Simulation summary

wurtzite GaN (space group P63mc), Mn on Ga's site, charge +2, 2 unpaired electrons, no free-carrier scattering, averaged over directions by HSE06 (partly with r2SCAN force constants) + T-matrix and Boltzmann transport (remark: the same calculation in r2SCAN missed its lab check on dopants that give free carriers; the defect's scattering is probably a little low; leaves out scattering by the defect's spin or reorientation; the change in the bonds probably reaches beyond the atoms calculated; from a small supercell, whose images affect the defect strongly) -> lattice thermal conductivity (LTC) with 1 × 10^17 defects/cm^3 at room temperature 238 W m⁻¹ K⁻¹, lattice thermal conductivity κ_L (300 K, 1e18 defects/cm³) 236 W m⁻¹ K⁻¹, phononic thermal conductivity at room temperature with 1 × 10¹⁹ defects per cubic centimetre 220 W m⁻¹ K⁻¹, lattice thermal conductivity at room temperature for a defect concentration of 1 × 10²⁰ cm⁻³ 158 W m⁻¹ K⁻¹, phonon thermal conductivity at room temperature and a defect density of 1 × 10²¹ cm⁻³ 83.1 W m⁻¹ K⁻¹
zinc-blende ZnSe (space group F-43m), P on Se's site, charge -1, no free-carrier scattering, 1e20 defects/cm³ by r2SCAN + T-matrix and Boltzmann transport (remark: this method missed its lab check on dopants that give free carriers) -> lattice thermal conductivity κ_L at room temperature in the mass-only approximation for defect scattering 17.2 W m⁻¹ K⁻¹
sapphire (Al₂O₃), C incorporated on the Al sublattice (CAl), charge state -1, free-carrier scattering neglected, directionally averaged by PBEsol (partly with r2SCAN force constants) + T-matrix and Boltzmann transport (remark: the same calculation in r2SCAN missed its lab check on dopants that give free carriers; the defect's scattering is probably a little low) -> lattice thermal conductivity (LTC) with 1 × 10^17 defects/cm^3 at room temperature 36.4 W m⁻¹ K⁻¹, lattice thermal conductivity κ_L (300 K, 1e18 defects/cm³) 36.3 W m⁻¹ K⁻¹, phononic thermal conductivity at room temperature with 1 × 10¹⁹ defects per cubic centimetre 35.1 W m⁻¹ K⁻¹, lattice thermal conductivity at room temperature for a defect concentration of 1 × 10²⁰ cm⁻³ 27.9 W m⁻¹ K⁻¹, phonon thermal conductivity at room temperature and a defect density of 1 × 10²¹ cm⁻³ 14.8 W m⁻¹ K⁻¹
c-In₂O₃, Ba incorporated on the In sublattice (BaIn), 1 × 10²⁰ cm⁻³ defects in the -1 charge state on S₆ indium sites, excluding phonon scattering by free carriers by PBEsol (partly with r2SCAN force constants) + T-matrix and Boltzmann transport (remark: the same calculation in r2SCAN missed its lab check on dopants that give free carriers; rough, as an atom is too loosely held to be harmonic) -> lattice thermal conductivity κ_L at room temperature in the mass-only approximation for defect scattering 12.7 W m⁻¹ K⁻¹
α-Ge, interstitial Cr atom (Crᵢ), defect charge +1, spin moment 5 μ_B, concentration 1·10²⁰ cm⁻³, neglecting scattering by free electrons and holes by HSE06 (partly with r2SCAN force constants) + T-matrix and Boltzmann transport (remark: the same calculation in r2SCAN missed its lab check on dopants that give free carriers; leaves out scattering by the defect's spin or reorientation) -> k_L (T = 300 K, boundary scattering length 20 nm) 7.07 W m⁻¹ K⁻¹, k_L (T = 300 K, boundary scattering length 100 nm) 13.9 W m⁻¹ K⁻¹, k_L (T = 300 K, boundary scattering length 1000 nm) 24.3 W m⁻¹ K⁻¹
4H-SiC (space group P6₃mc), Li incorporated on the C sublattice (LiC), polytype 4H, site C(k), defect charge +1, Li relaxed off-site (akin to interstitial + adjacent vacancy), defect density 1e20 cm^-3, scattering by free carriers excluded, direction-averaged by r2SCAN + T-matrix and Boltzmann transport (remark: this method missed its lab check on dopants that give free carriers; the defect's scattering is probably a little low) -> LTC at room temperature with the defect modelled solely by changes in interatomic force constants 139 W m⁻¹ K⁻¹
beta-Ga2O3 (space group C2/m), Au on Ga's site, octahedral Ga site, neutral, averaged over directions by HSE06 (partly with r2SCAN force constants) + T-matrix and Boltzmann transport (remark: the same calculation in r2SCAN missed its lab check) -> lattice thermal conductivity (LTC) with 1 × 10^17 defects/cm^3 at room temperature 16.2 W m⁻¹ K⁻¹, lattice thermal conductivity κ_L (300 K, 1e18 defects/cm³) 16.2 W m⁻¹ K⁻¹, phononic thermal conductivity at room temperature with 1 × 10¹⁹ defects per cubic centimetre 15.8 W m⁻¹ K⁻¹, lattice thermal conductivity at room temperature for a defect concentration of 1 × 10²⁰ cm⁻³ 13.3 W m⁻¹ K⁻¹, phonon thermal conductivity at room temperature and a defect density of 1 × 10²¹ cm⁻³ 7.39 W m⁻¹ K⁻¹
ZB GaAs, interstitial Co atom (Coᵢ), q = +1, 2 unpaired spins, without phonon-carrier scattering by r2SCAN + T-matrix and Boltzmann transport (remark: this method missed its lab check on dopants that give free carriers; the defect's scattering is probably a little low; leaves out scattering by the defect's spin or reorientation) -> lattice thermal conductivity (LTC) with 1 × 10^17 defects/cm^3 at room temperature 42.6 W m⁻¹ K⁻¹, lattice thermal conductivity κ_L (300 K, 1e18 defects/cm³) 42.4 W m⁻¹ K⁻¹, phononic thermal conductivity at room temperature with 1 × 10¹⁹ defects per cubic centimetre 40.7 W m⁻¹ K⁻¹, lattice thermal conductivity at room temperature for a defect concentration of 1 × 10²⁰ cm⁻³ 31.2 W m⁻¹ K⁻¹, phonon thermal conductivity at room temperature and a defect density of 1 × 10²¹ cm⁻³ 15.2 W m⁻¹ K⁻¹